Computed values

r²SCAN with independent particles and HSE06's gap, where absorption reaches 1 per μm gives AgTiO<sub>5</sub>As (space group P2<sub>1</sub>/c) (remark: by direct transitions alone, 0.22 eV above the indirect gap) an optical absorption edge taken at α = 1 μm⁻¹ of 3.72 eV.
r²SCAN+rVV10 with independent particles and HSE06's gap, where absorption reaches 1 per μm gives BaSrNI (space group P2/m) (remark: 0.55 eV above the gap) an optical absorption edge taken at α = 1 μm⁻¹ of 2.64 eV.